Calculated properties

Ni₆ZnSn (Fm3̄m); DFT-r2SCAN; D_calc: 9.39 g/cm3; ΔE vs. competing phases: 34 meV atom⁻¹; Fermi-level density of states: 0.58 per eV per atom
LiCuCrF₆ (C2); r2SCAN+U; D_calc: 4.16 g/cm3; ΔE vs. competing phases: 14 meV atom⁻¹
Li₂MgSi (Fm3̄m); DFT-PBE; D_calc: 1.80 g/cm3; ΔE vs. competing phases: 66 meV atom⁻¹; atomization energy per atom: 2.50 eV/atom; Fermi-level density of states: 0.19 per eV per atom
Ba2Mn3ZnAs4 (C222); DFT-r2SCAN; D_calc: 5.71 g/cm3; ΔE vs. competing phases: 18 meV atom⁻¹; atomization energy per atom: 3.61 eV/atom